With rev-vdW-DF2, we obtain for a neutral V(Nb) center in NbPtGe in P-6m2 (36-site supercell) a D(E) averaged from about 0.4 eV below to about 0.4 eV above EF of 0.584 states/eV per atom.
Calculations on Mg3Y3Cu2Ga in P-62m with HISS yield a calculated band gap of 0.0 eV.
With r2SCAN meta-GGA, we obtain for a Ga(In) center (site 2 of 2) in KInCl3 in R-3 (1 out of 8) a cell parameter a of 7.748 Å, a lattice parameter c of 17.75 Å, a ⟨dNN⟩ (dopant site, 6-fold coordination) of 2.968 Å and a relative variation of the volume per atom of -1.634 %.
Calculations on a Zr(Nb) center (7-fold site) in Nb3B4 in C2/m (1 out of 15) with HSE06 hybrid DFT yield a substitutional energy of 0.1 eV.
With r2SCAN meta-GGA, we obtain for a (010) film of Cd4ZnS5 (about 10 Å thick ({110} on the underlying cubic axes), with Se for the outermost S) an electron affinity of 4.1 eV.
With r2SCAN meta-GGA, we obtain for a (1 0 1) slab of Co2Pt3Cu in P4/mmm (5.2 Å thin film) an average nearest-neighbour interatomic distance of 2.472 Å, a slab thickness between the outermost nuclei of 3.992 Å and a min. internuclear distance of 2.283 Å.
In experiments on PbTe (Fm-3m), the bulk modulus is 40.1 GPa. Calculations on rock-salt PbTe in Fm-3m with DFT-LDA yield a bulk modulus of 50 GPa.
Calculations on the (100) surface of LaPdCuSn2 in P4/nmm (6.7 Å film) with rev-vdW-DF2 yield a D(E) averaged from about 0.2 eV below to about 0.2 eV above EF of 0.798 states/eV per atom.
Calculations on a (1 0 0) slab of RbIO2F2 in Pca2_1 (8.4 Å thin film) with r2SCAN meta-GGA yield a specific surface energy of 0.2 J/m^2.
With r2SCAN meta-GGA, we obtain for the (110) surface of Rb3CrH6 in Fm-3m (12.3 Å film) a specific surface energy of 0.3 J/m^2.
Calculations on Sn2NiF6 in P-3 with DFT (PBEsol) yield an average volume per atom of 14 Å³ per atom.
Calculations on a Ta(Nb) center (next to 12 Al) in Ti3Nb3Al10 in Cmmm (1 out of 6) with r2SCAN+SOC yield a D(E) averaged from about 0.4 eV below to about 0.4 eV above EF of 0.485 states/eV per atom.
With AM05, we obtain for a (10-10) slab of MgZn2O3 in P-3m1 (10.4 Å thin film) an ionization energy of 4.8 eV.
With HSE06 hybrid DFT, we obtain for a (0 1 0) slab of ordered Zr0.5Ti0.5MoC2 in C2/m (6.2 Å thin film) a calculated band gap of 0.0 eV.
With DFT (PBEsol), we obtain for Pt12Ni3Cu in P4/mmm a formation energy per atom of -0.1 eV/atom.
With HSE06 hybrid DFT, we obtain for a Ni(V) center in VNbO4 in Pbcn (1 out of 8) a substitutional energy of 3.4 eV.
Calculations on ordered TiPtCuIn0.5Al0.5 in P-4m2 with r2SCAN meta-GGA yield a cell parameter a of 4.339 Å and a lattice parameter c of 6.393 Å.
With vdW-DF2, we obtain for a (0 0 1) slab of Au5Zn2 in C2/c (7.3 Å thin film) (remark: doubtful: it includes the strain energy of another functional's geometry) a specific surface energy of 0.7 J/m^2.
Calculations on the (110) surface of CdO in I4/m (12.8 Å film) with HSE06 hybrid DFT yield an ionization energy of 6.2 eV.
With DFT (PBEsol), we obtain for a neutral V(Rh) center in Ir2RhAl3 in P4/mmm (24-site supercell, all Δμ = 0 relative to the elemental phases) a ΔEf of 2.2 eV.
Calculations on Zn7Al in Fm-3m with r2SCAN+D3(BJ) yield a D(E) averaged from about 0.4 eV below to about 0.4 eV above EF of 0.291 states/eV per atom.
With DFT (PBEsol), we obtain for SiSnBi in Cm a cell parameter a of 5.054 Å, a length of lattice vector b of 5.070 Å, a lattice parameter c of 6.258 Å, a density ρ of 8.047 g/cm³, an average nearest-neighbour interatomic distance of 2.963 Å and a mean separation ⟨d⟩ between silicon and its 12 closest neighbors of 3.180 Å.
Calculations on BaSr3N2FBr in P2/m with HSE06 hybrid DFT yield a mixing energy relative to Ba4N2FBr and Sr4N2FBr in the R-3m structure of 10.42 meV/atom.
Calculations on a (0 0 1) slab of Au6CuIn2 in P4_2/mnm (8.0 Å thin film) with HISS (remark: doubtful: it includes the strain energy of another functional's geometry) yield a specific surface energy of 1.1 J/m^2.